ωB97M-V//ωB97X-D3(BJ) gives the gas-phase dissociative electron attachment e⁻ + W(CO)2(NO) → W(CO)2⁻ + NO (remark: not checked against measurements; spin-contaminated) an E_th (thermochemical, 0 K) of 1.39 eV.

ωB97M-V//ωB97X-D3(BJ) gives the gas-phase dissociative ionization e⁻ + MgH(tBu) → Mg(tBu) + H⁺ + 2 e⁻ (remark: not checked against measurements) an E_th (thermochemical, 0 K) of 16.37 eV.

PBE0-D3(BJ)//ωB97X-D3(BJ) gives the gas-phase reaction e + SiHCl2I → SiCl2I + H⁺ + 2e (remark: not checked against measurements) an E_th (thermochemical, 0 K) of 17.18 eV.

PBE0-D3(BJ)//ωB97X-D3(BJ) gives the reaction AlCl(NCO)(g) + e⁻ → Al(NCO)⁺(g) + Cl(g) + 2e⁻ (remark: not checked against measurements) an E_th (thermochemical, 0 K) of 12.19 eV.